According to PBEsol, Cs2AgAuCl2Br4 [I4/mmm] has an elastic Debye temperature of 123.8 K.

According to MACE-MPA-0 (machine-learned potential), V2Ru4GaSi [P42/mmc] has an elastic Debye temperature of 492.4 K.

At the PBEsol level, TaW5Mo6 [Immm] shows an elastic Debye temperature of 405.9 K.

According to PET-MAD-S 1.6 (machine-learned potential), CaMgSe2 [Amm2] has an elastic Debye temperature of 206.0 K.